First-principles data

* CsKNa2Te2 in P4mm, neutral K interstitial, 24-atom cell, from the pure elements: MACE-MPA-0 (machine-learned potential) energy of formation 0.33 eV
* TaNbCo5Ni in P4/mmm, #123, neutral Ni vacancy (V_Ni), 32-atom simulation cell, with respect to the elemental phases: MACE-MPA-0 (machine-learned potential) energy of formation 2.31 eV
* Y4AuAg3 in P4/mmm, neutral Ag vacancy (site 1 of 2), 32-atom cell, from the pure elements: mBEEF (remark: doubtful: it includes the strain energy of another functional's geometry) energy of formation 1.58 eV
* Ca4RhPd3 in P4/mmm, #123, neutral Pd on the Rh site (Pd_Rh), 32-atom simulation cell, with respect to the elemental phases: OFR2 (remark: doubtful: it includes the strain energy of another functional's geometry) energy of formation -0.81 eV
* LaNi3Zn2 in P6/mmm, #191, neutral La vacancy (V_La), 36-atom simulation cell, with respect to the elemental phases: MS-B86bl (remark: doubtful: it includes the strain energy of another functional's geometry) energy of formation 2.09 eV
* Y3NiAl3 in P-1, neutral Ni interstitial, 28-atom cell, from the pure elements: r2SCAN energy of formation 0.15 eV
* MnMoP2 in P6_3/mmc, #194, neutral Mn on the P site (Mn_P), 32-atom simulation cell, with respect to the elemental phases: HSE06 (remark: doubtful: it includes the strain energy of another functional's geometry) energy of formation 5.10 eV
* Zr2NbSi2 in P4/mbm, #127, neutral Nb on the Zr site (Nb_Zr), 30-atom simulation cell, with respect to the elemental phases: PBEsol energy of formation 0.53 eV
* Ra2MgSb2 in Ibam, #72, neutral Sb vacancy (V_Sb), 30-atom simulation cell, with respect to the elemental phases: HSE06 (remark: doubtful: it includes the strain energy of another functional's geometry) energy of formation 3.62 eV
* Nb2RuSi2 in C2/m, neutral Si vacancy, 30-atom cell, from the pure elements: PBEsol energy of formation 3.92 eV
* NaTl2MnCl6 in I4/m, #87, neutral Cl vacancy (V_Cl) (next to 1 Mn), 30-atom simulation cell, with respect to the elemental phases: r²SCAN+rVV10 energy of formation 1.45 eV
* La2Ir4AsP3 in P-4m2, neutral Ir interstitial, 30-atom cell, from the pure elements: r²SCAN+D3(BJ)-ATM (remark: doubtful: the cell, or its vacuum, may be too small for this result) energy of formation 2.93 eV